Simulation summary

1. amorphous Ge50Sn12Te38: r²SCAN+rVV10 (remark: a learned potential made the glass) constant-volume specific heat (harmonic approximation, 500 K) 0.248 J/(g K), constant-volume specific heat (harmonic approximation, 600 K) 0.249 J/(g K)
2. amorphous 94Ta2O5·6Al2O3: r²SCAN+rVV10 (remark: a learned potential made the glass) constant-volume specific heat (harmonic approximation, 500 K) 0.357 J/(g K), constant-volume specific heat (harmonic approximation, 600 K) 0.370 J/(g K)
3. amorphous 29.9Ta2O5·40.3TiO2·29.9PbO: r²SCAN+rVV10 (remark: a learned potential made the glass) constant-volume specific heat (harmonic approximation, 500 K) 0.373 J/(g K), constant-volume specific heat (harmonic approximation, 600 K) 0.386 J/(g K)
4. a-Ti60Si40: r2SCAN (remark: a learned potential made the glass) constant-volume specific heat (harmonic approximation, 500 K) 0.593 J/(g K), constant-volume specific heat (harmonic approximation, 600 K) 0.603 J/(g K)
5. amorphous 65SnO2·22GeO2·13ZnO: r²SCAN+rVV10 (remark: a learned potential made the glass) constant-volume specific heat (harmonic approximation, 500 K) 0.482 J/(g K), constant-volume specific heat (harmonic approximation, 600 K) 0.499 J/(g K)
6. amorphous Zr64Ti36 oxide: r²SCAN+rVV10 (remark: a learned potential made the glass) constant-volume specific heat (harmonic approximation, 100 K) 0.191 J/(g K), constant-volume specific heat (harmonic approximation, 150 K) 0.309 J/(g K), constant-volume specific heat (harmonic approximation, 200 K) 0.401 J/(g K), constant-volume specific heat (harmonic approximation, 250 K) 0.469 J/(g K), constant-volume specific heat (harmonic approximation, 300 K) 0.519 J/(g K), constant-volume specific heat (harmonic approximation, 400 K) 0.582 J/(g K)
7. amorphous Si61Al15Mg13Ca11 oxynitride with 45% N: r²SCAN+rVV10 (remark: a learned potential made the glass) constant-volume specific heat (harmonic approximation, 500 K) 0.964 J/(g K), constant-volume specific heat (harmonic approximation, 600 K) 1.02 J/(g K)
8. a-Ge47S53: r²SCAN+rVV10 (remark: a learned potential made the glass) constant-volume specific heat (harmonic approximation, 500 K) 0.471 J/(g K), constant-volume specific heat (harmonic approximation, 600 K) 0.476 J/(g K)
9. glassy Al₀.₇₃Ba₀.₂₂B₀.₀₅O₀.₆N₀.₅₃: r²SCAN+rVV10 (remark: a learned potential made the glass) constant-volume specific heat (harmonic approximation, 100 K) 0.195 J/(g K), constant-volume specific heat (harmonic approximation, 150 K) 0.303 J/(g K), constant-volume specific heat (harmonic approximation, 200 K) 0.397 J/(g K), constant-volume specific heat (harmonic approximation, 250 K) 0.474 J/(g K), constant-volume specific heat (harmonic approximation, 300 K) 0.533 J/(g K), constant-volume specific heat (harmonic approximation, 400 K) 0.615 J/(g K)
10. a-Si0.53Al0.47O0.706N0.706: r²SCAN+rVV10 (remark: a learned potential made the glass) constant-volume specific heat (harmonic approximation, 500 K) 0.982 J/(g K), constant-volume specific heat (harmonic approximation, 600 K) 1.05 J/(g K)
11. a-C78H22 (mass density 1.914 g cm⁻³): r²SCAN+rVV10 (remark: a learned potential made the glass) constant-volume specific heat (harmonic approximation, 500 K) 1.46 J/(g K), constant-volume specific heat (harmonic approximation, 600 K) 1.66 J/(g K)
12. a-Ge49Te33Se18: r²SCAN+rVV10 (remark: a learned potential made the glass) constant-volume specific heat (harmonic approximation, 500 K) 0.268 J/(g K), constant-volume specific heat (harmonic approximation, 600 K) 0.269 J/(g K)
13. amorphous 47.1Ta2O5·33.8SiO2·19.1HfO2: r²SCAN+rVV10 (remark: a learned potential made the glass) constant-volume specific heat (harmonic approximation, 500 K) 0.389 J/(g K), constant-volume specific heat (harmonic approximation, 600 K) 0.405 J/(g K)
14. an amorphous solid of 98.0% SnO2, 2.0% Sb2O5 by moles: r²SCAN+rVV10 (remark: a learned potential made the glass) constant-volume specific heat (harmonic approximation, 100 K) 0.153 J/(g K), constant-volume specific heat (harmonic approximation, 150 K) 0.231 J/(g K), constant-volume specific heat (harmonic approximation, 200 K) 0.293 J/(g K), constant-volume specific heat (harmonic approximation, 250 K) 0.339 J/(g K), constant-volume specific heat (harmonic approximation, 300 K) 0.373 J/(g K), constant-volume specific heat (harmonic approximation, 400 K) 0.418 J/(g K)
15. amorphous Si56Zr23B21 oxide: r²SCAN+rVV10 (remark: a learned potential made the glass) constant-volume specific heat (harmonic approximation, 100 K) 0.246 J/(g K), constant-volume specific heat (harmonic approximation, 150 K) 0.372 J/(g K), constant-volume specific heat (harmonic approximation, 200 K) 0.478 J/(g K), constant-volume specific heat (harmonic approximation, 250 K) 0.565 J/(g K), constant-volume specific heat (harmonic approximation, 300 K) 0.638 J/(g K), constant-volume specific heat (harmonic approximation, 400 K) 0.749 J/(g K)
16. a-Ge17Si14Te12Se57: r²SCAN+rVV10 (remark: a learned potential made the glass) constant-volume specific heat (harmonic approximation, 100 K) 0.208 J/(g K), constant-volume specific heat (harmonic approximation, 150 K) 0.252 J/(g K), constant-volume specific heat (harmonic approximation, 200 K) 0.277 J/(g K), constant-volume specific heat (harmonic approximation, 250 K) 0.291 J/(g K), constant-volume specific heat (harmonic approximation, 300 K) 0.301 J/(g K), constant-volume specific heat (harmonic approximation, 400 K) 0.311 J/(g K)